DFT results

With RPBE on r2SCAN geometries, we obtain for Ge solute atom at an Ru lattice site, coherent TB on (10-11), in Ru [P6_3/mmc] (remark: not checked against measurements) a segregation energy (on the tighter site in the fault plane, negative if bound) of -0.597 eV. Calculations on Ti on Si's site at the single Shockley stacking fault (3,1) on (0001) in SiC [P63mc] (4H polytype, Zhdanov numbers counted towards the Si face, charge 0) with PBEsol on rescaled r2SCAN geometries (VASP) (remark: not checked against measurements) yield a segregation energy (on the site nearest the fault plane, negative if bound, from the bulk's cubic site) of 0.075 eV and a segregation energy (on the lowest site near the fault, negative if bound, from the bulk's cubic site) of -0.008 eV.